Simulation summary

Mn2Fe4Al5Sn [Imm2] by GGA-PBEsol => energy of mixing from MnFe2Sn3 and MnFe2Al3 in the Cmmm structure 0.805 meV/atom, Poisson's ratio (Hill average) 0.277, longitudinal speed of sound in a polycrystal 5.968 km/s, transverse speed of sound in a polycrystal 3.315 km/s, elastic Debye temperature 445.5 K